Calculated properties

When electrons in ZnSnAs2 (space group P-4m2) is calculated with r2SCAN + spin-orbit coupling (remark: The undoped crystal's own electrons and holes change the coefficient by 10 μV/K or more up to 10¹⁸ per cm³ at 600 K and up to 10¹⁹ at 900 K, and the second set's often at heavier doping and lower temperature too. Those values hang on the gap, and on giving electrons and holes the same relaxation time. r2SCAN usually makes a gap too narrow. HSE06 gives these bands a gap of 0.42 eV), the peak thermoelectric power factor per relaxation time at 300 K for a thermopower magnitude of 100 μV/K or more is 3.2 ×10¹⁰ W/(m K² s) and the peak thermoelectric power factor per relaxation time at 900 K for a thermopower magnitude of 100 μV/K or more is 22 ×10¹⁰ W/(m K² s). When holes in Ge5Te4Se (space group I4/mmm) is calculated with HSE06 + spin-orbit coupling, the max. power factor/τ (T = 300 K) is 34 ×10¹⁰ W/(m K² s), the max. power factor/τ (T = 600 K) is 86 ×10¹⁰ W/(m K² s) and the max. power factor/τ (T = 900 K) is 140 ×10¹⁰ W/(m K² s).